* TlBiF6 (R-3): HSE06 theoretical Eg 2.87 eV
* Be3Te2I2 (P-4m2): HSE06 theoretical Eg^dir 3.13 eV